Calculated properties

formula	case	theory	remark	result
thermal ALD of ZrSi₂ on Si-terminated ZrSi₂(021) (axes c < a < b) from ZrI₄, then SiHCl₃, then H₂	doses: 10 Pa for 2 s then 100 Pa for 10 s then 100 Pa for 10 s, with 5 s purges	a mean-field microkinetic model on rev-vdW-DF2 (worse than guessing on published processes)	this model missed its lab check; some by-products' volatility is assumed; saturation is unsure, as dense layers rebuild the surface; etching; that may be false, as this functional puts deposition too far uphill	net Si growth per cycle (300 °C) -0.31 atoms/nm²; net Zr growth per cycle (300 °C) -0.15 atoms/nm²; net Si growth per cycle (400 °C) -2.2 atoms/nm²; net Zr growth per cycle (400 °C) -1.1 atoms/nm²
thermal ALD of TiSi2 on Si-terminated C54-TiSi2(111) from Ti(N(CH3)2)3Cp, then SiCl4, then H2	doses: 10 Pa for 2 s then 100 Pa for 10 s then 100 Pa for 10 s, with 5 s purges	a mean-field microkinetic model on rev-vdW-DF2 (worse than guessing on published processes)	this model missed its lab check; the model has no sink for the precursor's carbon, so any that stays limits growth; saturation is unsure, as dense layers rebuild the surface; no growth of TiSi2, with solid SiC favoured; that may be false, as this functional puts deposition too far uphill	net Si growth per cycle (300 °C) 0.00 atoms/nm²; net Ti growth per cycle (300 °C) 0.00 atoms/nm²
thermal ALD of TiSi on Si-terminated TiSi(210) (axes b < c < a) from Ti(N(CH3)2)3Cp, then Si2H6	doses: 10 Pa for 2 s then 100 Pa for 10 s, with 5 s purges	a mean-field microkinetic model on RPBE//rev-vdW-DF2 (worse than guessing on published processes)	this model missed its lab check; the model has no sink for the precursor's carbon, so any that stays limits growth; no growth of TiSi; that may be false, as this functional puts deposition too far uphill	net Si growth per cycle (100 °C) 0.00 atoms/nm²; net Ti growth per cycle (100 °C) 0.00 atoms/nm²; net Si growth per cycle (200 °C) 0.00 atoms/nm²; net Ti growth per cycle (200 °C) 0.00 atoms/nm²; net Si growth per cycle (300 °C) 0.00 atoms/nm²; net Ti growth per cycle (300 °C) 0.00 atoms/nm²
thermal ALD of Ti5Si3 on Si/Ti-terminated Ti5Si3(0001) from TiCpCl3, then Si2H6	doses: 10 Pa for 2 s then 100 Pa for 10 s, with 5 s purges	a mean-field microkinetic model on r²SCAN+rVV10//rev-vdW-DF2 (worse than guessing on published processes)	this model missed its lab check; the model has no sink for the precursor's carbon, so any that stays limits growth; no growth of Ti5Si3; that may be false, as this functional puts deposition too far uphill; not yet steady	net Si growth per cycle (200 °C) 0.014 atoms/nm²; net Ti growth per cycle (200 °C) 0.0069 atoms/nm²